DFT results

## the second transition state in the aqueous cleavage of the Si-O bond of Si(OSiH3)(OH)2-OSiH3 (a cluster model of SiO2) by acid hydrolysis with H3O⁺, 4 further explicit waters, etchant at 1 mol/L, associative path; at this point: H transfer
ωB97M-V/SMD//B3LYP-D4 results
Wiberg bond index (WBI) for the Si-O bond to the departing group: 0.68
IAO atomic charge at the Si centre: 1.88 e
net atomic charge of the leaving O from IAO population analysis: -1.01 e

## the first transition state in the aqueous cleavage of the Si-O bond of Si(CH3)(OH)2-OSi(OH)3 (a cluster model of a low-k organosilicate) by OH⁻ with N(CH3)4⁺, 3 further explicit waters, etchant at 1 mol/L, its parts already together, associative path; at this point: Si-O forms
ωB97M-V/SMD//B3LYP-D4 results
Wiberg bond index (WBI) for the Si-O bond to the departing group: 0.70
IAO atomic charge at the Si centre: 1.80 e
net atomic charge of the leaving O from IAO population analysis: -1.02 e
Wiberg index for the partially formed Si-O bond: 0.22

## the first transition state in the aqueous cleavage of the Si-O bond of SiF3-OZr(OH)3 (a cluster model of a silicate of Zr) by HF with H3O⁺, 3 further explicit waters, etchant at 1 mol/L, its parts already together, associative path; at this point: Si-F forms and H transfer
ωB97M-V/SMD//B3LYP-D4 results
Wiberg bond index (WBI) for the Si-O bond to the departing group: 0.83
IAO atomic charge at the Si centre: 2.07 e
net atomic charge of the leaving O from IAO population analysis: -0.93 e
Wiberg index for the partially formed Si-F bond: 0.17

## TS3, acid (H₃O⁺) hydrolysis of the Si-O bond of Si(OH)F₂-OSiH₃ (SiO₂ cluster), aq., 2 further explicit waters, etchant at 1 mol/L, associative path; at this point: H transfer
ωB97M-V/SMD//B3LYP-D4 results
Wiberg bond index (WBI) for the Si-O bond to the departing group: 0.44
IAO atomic charge at the Si centre: 2.01 e
net atomic charge of the leaving O from IAO population analysis: -0.86 e

## second saddle point on the path by which HF and H₃O⁺ together cleave the Si–O bond of the SiO₂ model compound Si(OH)₃-OSi(OSiH₃)₃ in water, 3 further explicit waters, etchant at 1 mol/L, its parts already together, associative path; at this point: H transfer
ωB97M-V/SMD//B3LYP-D4 results
Wiberg bond index (WBI) for the Si-O bond to the departing group: 0.42
IAO atomic charge at the Si centre: 1.93 e
net atomic charge of the leaving O from IAO population analysis: -0.91 e

## first transition state (TS1) in the aqueous reaction of F⁻ with Si(OH)F₂-OSiH₃ (SiO₂ model cluster, Si-O scission), 4 further explicit waters, etchant at 1 mol/L, associative path; at this point: Si-F forms
ωB97M-V/SMD//B3LYP-D4 results
remark: the vibrations don't confirm a saddle
Wiberg bond index (WBI) for the Si-O bond to the departing group: 0.74
IAO atomic charge at the Si centre: 2.02 e
net atomic charge of the leaving O from IAO population analysis: -1.02 e
Wiberg index for the partially formed Si-F bond: 0.14

## second transition state for cleavage of the Si–O bond in the SiO₂ cluster model Si(OSiH₃)(OH)₂-OH by H₂PO₄⁻ in water, 3 further explicit waters, etchant at 1 mol/L, associative path; at this point: H transfer
ωB97M-V/SMD//B3LYP-D4 results
Wiberg bond index (WBI) for the Si-O bond to the departing group: 0.47
IAO atomic charge at the Si centre: 1.87 e
net atomic charge of the leaving O from IAO population analysis: -0.80 e